Calculated properties

HSE06 on r2SCAN+rVV10 geometries gives FE o-phase ZrO2 (Pca2_1) containing substitutional Al (12.5% of cations, filling adjacent bc cation planes in turn) and compensating O vacancies (3.12% of O sites) (zero stress, Zr28Al4O62 supercell, homogeneous polarization switching via the tetragonal phase) (remark: not checked against measurements; the polar phase is strongly distorted; the reversed state isn't stable) a barrier toward the tetragonal phase of 1.2 meV per formula unit.

r²SCAN predicts that a Ga atom (neighbours O at 1.82, 1.85, 1.88 and 1.88 Å; nearest metal Ga at 3.06 Å; 2.41 Å from the defect) at interstitial H (charge +1; as a hydroxyl; nearest metals Ga at 2.4 Å, Ga at 2.6 Å, In at 2.7 Å, Ga at 2.8 Å and Ga at 3.0 Å) in amorphous 2:3:1 indium-gallium-zinc oxide (remark: not checked against measurements; a learned potential made the glass; without the cell's charged background, about 0.2 eV higher per unit of positive charge; with the core hole its sign may differ) has a Ga 1s binding energy shift in the initial-state approximation, relative to the Ga mean in the pristine film of 0.30 eV and an initial-state Ga 1s core-level binding energy shift relative to the same atom in the defect-free structure of 0.27 eV.